DFT results

formula  system  theory  remark  isotropic hyperfine coupling constant of ¹⁷⁷Hf [MHz]  ¹⁷⁷Hf dipolar HFC A_dip (A∥ = A_iso + 2A_dip) [MHz]
monoclinic HfO2  complex of a N substitutional on O and a Ca substitutional on Hf (NO–CaHf), charge +2, spin 1/2, on the O site with 3 Hf at a mean 2.08 Å, about C1 symmetry, nucleus: Hf with 7 O at 2.05 to 2.22 Å and 1 N at 2.60 Å, 2.6 Å from the atom with the most spin  DD-PBE0 on HSE06 geometries  the isotropic part lacks core polarization  -2.60  1.98